Calculated properties

| Formula | Symmetry | Case | Method | Result |
|---|---|---|---|---|
| NaCl-type ScBi | - | - | HISS | D(E) averaged from about 0.4 eV below to about 0.4 eV above EF 0.108 states/eV per atom |
| MoMnAs | P4/nmm, No. 129 | uniaxial [100] strain of +3% | EV93 | D(E) averaged from about 0.4 eV below to about 0.4 eV above EF 0.654 states/eV per atom; maximum local spin moment 3.229 μB |
| Co5GaC2 | Immm, No. 71 | - | PBEsol | D(E) averaged from about 0.4 eV below to about 0.4 eV above EF 0.850 states/eV per atom; maximum local spin moment 0.916 μB |
| BaCaMnCoO5 | I4/mmm, No. 139 | uniaxial [001] strain of -1% | PBEsol | D(E) averaged from about 0.4 eV below to about 0.4 eV above EF 0.457 states/eV per atom; spin polarization P close to the Fermi level -33.04 %; maximum local spin moment 3.007 μB |
| V10Os | C2/m | - | PBEsol | D(E) averaged from about 0.4 eV below to about 0.4 eV above EF 1.276 states/eV per atom; Voigt–Reuss–Hill shear modulus 56.71 GPa; E_VRH 156.7 GPa; VRH Poisson's ratio 0.381; polycrystalline longitudinal elastic wave velocity vl 6.021 km s⁻¹; polycrystalline shear wave velocity 2.638 km s⁻¹ |
| VCrC | P-31m, No. 162 | using the VCrN cell parameters | r²SCAN+rVV10 | D(E) averaged from about 0.4 eV below to about 0.4 eV above EF 0.649 states/eV per atom |
| ordered Cs0.75K0.25O2 | C2, No. 5 | - | r²SCAN | D(E) averaged from about 0.4 eV below to about 0.4 eV above EF 1.300 states/eV per atom |
| Sn2AsTeSe3 | C2, No. 5 | using the Sn2SbTeSe3 cell parameters | PBEsol | D(E) averaged from about 0.4 eV below to about 0.4 eV above EF 0.340 states/eV per atom |
| LaGa3 | I4/mmm, No. 139 | using the YGa3 cell parameters | PBEsol+SOC | D(E) averaged from about 0.4 eV below to about 0.4 eV above EF 0.615 states/eV per atom |
| FeIrZn4 | C2/m, No. 12 | - | optB88-vdW | D(E) averaged from about 0.4 eV below to about 0.4 eV above EF 0.521 states/eV per atom; maximum local spin moment 2.395 μB |
| NpNi2Si2 | I4/mmm | +2.25% biaxial strain in the (110) plane | mBEEF | D(E) averaged from about 0.4 eV below to about 0.4 eV above EF 0.917 states/eV per atom; spin polarization P close to the Fermi level -6.89 %; maximum local spin moment 3.437 μB |
| Ru4NiCu3Al8 | Amm2, No. 38 | - | r²SCAN | D(E) averaged from about 0.4 eV below to about 0.4 eV above EF 0.320 states/eV per atom |
| ordered MoIn0.5Ga0.5O4 | Imm2, No. 44 | - | r²SCAN | D(E) averaged from about 0.4 eV below to about 0.4 eV above EF 0.237 states/eV per atom; spin polarization P close to the Fermi level 80.13 %; maximum local spin moment 1.233 μB |
| IrCr2BiO8 | Cmmm, No. 65 | - | LDA | D(E) averaged from about 0.4 eV below to about 0.4 eV above EF 0.377 states/eV per atom; spin polarization P close to the Fermi level 50.94 %; maximum local spin moment 2.229 μB |
| Sr3Ta2HfO9 | P-3m1, No. 164 | - | revTPSS | D(E) averaged from about 0.4 eV below to about 0.4 eV above EF 0.211 states/eV per atom |
| Ag8Bi2Sb | C2/m | on the lattice of Ag8Sn2Sb | r²SCAN | D(E) averaged from about 0.4 eV below to about 0.4 eV above EF 0.266 states/eV per atom |